Simulation summary

crystal, space group, theory, remark, result
Sr2CdC3N6, C2/m, r2SCAN, -, hole mass (harmonic mean over directions) 1.306 m_e; shear modulus (Hill average) 15.30 GPa; Young's modulus (Hill average) 42.85 GPa; highest zone-centre vibration of the computed cell 2079 cm⁻¹; energy of mixing from CdCN2 and SrCN2 in the R-3m structure 10.97 meV/atom; Poisson's ratio (Hill average) 0.401
Mg2Sb2Se3SI2, Cm, LDA, -, hole mass (harmonic mean over directions) 0.635 m_e; energy of mixing from MgSbSe2I and MgSbS2I in the C2/m structure -2.572 meV/atom
BaSr2O3, Immm, MS1, doubtful, hole mass (harmonic mean over directions) 1.412 m_e
CuIn4AlS8, P-42m, TASK, doubtful, hole mass (harmonic mean over directions) 3.213 m_e
BaSO4, I41/amd, LDA, doubtful, hole mass (harmonic mean over directions) 5.017 m_e
ZnTiN2, I-42d, WC, -, hole mass (harmonic mean over directions) 0.938 m_e
GeSn2C3, P3m1, PBEsol, -, hole mass (harmonic mean over directions) 0.309 m_e; shear modulus (Hill average) 100.1 GPa; Young's modulus (Hill average) 244.6 GPa; elastic constant C11 286.5 GPa; elastic constant C12 87.14 GPa
MgY2SiN4, I-42m, rMGGAC, -, hole mass (harmonic mean over directions) 1.689 m_e
SrInFeF6, P3m1, r2SCAN, -, hole mass (harmonic mean over directions) 2.027 m_e; largest spin moment on one atom 4.129 μB
CaAg2Te2, P-3m1, PBEsol+D3(BJ), -, hole mass (harmonic mean over directions) 0.230 m_e
Cu2Ga2STe3, C2, LDA, doubtful: the gap is so narrow that the bands may be inverted, hole mass (harmonic mean over directions) 0.140 m_e
Zn5SSe4, I-4, vdW-DF-cx, -, hole mass (harmonic mean over directions) 0.264 m_e
HgCd2STe2, Cm, r2SCAN, -, hole mass (harmonic mean over directions) 0.138 m_e; shear modulus (Hill average) 14.85 GPa; Young's modulus (Hill average) 40.20 GPa; Poisson's ratio (Hill average) 0.353; longitudinal speed of sound in a polycrystal 3.251 km/s
BaB2SiTe6, P1, optB86b-vdW, doubtful, hole mass (harmonic mean over directions) 0.470 m_e
ScLiTe2, R3m, PBEsol, -, hole mass (harmonic mean over directions) 0.255 m_e; elastic constant C11 65.59 GPa; elastic constant C12 21.93 GPa; elastic constant C13 17.46 GPa; elastic constant C33 68.72 GPa
SrTiCl6, R-3m, r2SCAN, -, hole mass (harmonic mean over directions) 3.455 m_e
Sn4RuP4, P1, PBEsol, -, hole mass (harmonic mean over directions) 0.722 m_e; shear modulus (Hill average) 52.14 GPa; Young's modulus (Hill average) 131.3 GPa; highest zone-centre vibration of the computed cell 367.2 cm⁻¹; Poisson's ratio (Hill average) 0.259; longitudinal speed of sound in a polycrystal 5.190 km/s
SnZr2S3Se3, P3m1, r2SCAN+D3(BJ), -, hole mass (harmonic mean over directions) 0.360 m_e
Cs2Li2SeTe, P4mm, AM05, -, hole mass (harmonic mean over directions) 0.837 m_e
NaGaS2, I4/mcm, HSE06, -, hole mass (harmonic mean over directions) 0.855 m_e; shear modulus (Hill average) 14.54 GPa; Young's modulus (Hill average) 38.03 GPa; elastic constant C11 58.97 GPa; elastic constant C12 24.40 GPa; elastic constant C13 6.50 GPa
Li2GeS3, Cc, r2SCAN, doubtful, hole mass (harmonic mean over directions) 0.873 m_e
V4Rh4Ga2BiSb, I-4, r2SCAN+rVV10, doubtful, hole mass (harmonic mean over directions) 0.791 m_e
ZnCdN4F4, C2/m, rVV10, doubtful: the cell isn't fully relaxed, hole mass (harmonic mean over directions) 4.038 m_e; shear modulus (Hill average) 6.21 GPa; Young's modulus (Hill average) 17.16 GPa; highest zone-centre vibration of the computed cell 2313 cm⁻¹; energy of mixing from ZnN2F2 and CdN2F2 in the C2/m structure 6.675 meV/atom; Poisson's ratio (Hill average) 0.382
InGaGe2O7, Imma, r2SCAN+D3(BJ), -, hole mass (harmonic mean over directions) 1.740 m_e; highest zone-centre vibration of the computed cell 894.2 cm⁻¹